Calculated properties

According to RPBE, the (107) surface of Dy3Ni4Si4 (Immm) (remark: on (107), next to Dy, Ni and Si) has a dissociation barrier of adsorbed N2 (RPBE) of 0.97 eV, an activation barrier Ea for dissociating gaseous N2 on the surface, calculated with the RPBE functional of 0.42 eV, a dissociative chemisorption energy of N2 with fragments on neighbouring sites at the RPBE level of -0.40 eV and a RPBE energy of the N2 dissociation transition state relative to the gas-phase molecule and clean surface of 0.425 eV.
According to RPBE, the (001) face of Ti4MoN4 (I4/m, tetragonal) (remark: on (001), next to Mo and Ti) has a dissociation barrier of adsorbed N2 (RPBE) of 1.10 eV, an activation barrier Ea for dissociating gaseous N2 on the surface, calculated with the RPBE functional of 0.52 eV, a dissociative chemisorption energy of N2 with fragments on neighbouring sites at the RPBE level of 0.31 eV and a RPBE energy of the N2 dissociation transition state relative to the gas-phase molecule and clean surface of 0.52 eV.